DFT results

crystal & symmetry & case & method & defect formation energy [eV] \\
\hline
orthorhombic scandium germanide Sc$_{5}$Ge$_{3}$ & Fmmm, orthorhombic & H$_{i}$ (q = 0), Ge-rich limit, 32-atom supercell & r2SCAN & -1.13 \\